Crystal, Space group, System, Method, Result
NaZn2, Fd-3m, -, r2SCAN meta-GGA, density of states within about 0.2 eV of the Fermi energy 0.305 states/eV per atom
1T-LiTiS2, P-3m1, -, DFT-LDA, density of states within about 0.2 eV of the Fermi energy 0.473 states/eV per atom; average Fermi velocity 4.008 10⁵ m/s
fluorite-type PtGa2, -, "(110) biaxial strain, ε = +2%", r2SCAN meta-GGA, density of states within about 0.2 eV of the Fermi energy 0.359 states/eV per atom; average Fermi velocity 10.94 10⁵ m/s; isotropically averaged Drude plasma energy 8.392 eV; mean ρ_0 × λ over crystal directions 8.181 10⁻¹⁶ Ω m²; average in-plane stress (tensile positive) 1.940 GPa
SrGa2, P6/mmm, -, r2SCAN meta-GGA, density of states within about 0.2 eV of the Fermi energy 0.402 states/eV per atom; average Fermi velocity 5.636 10⁵ m/s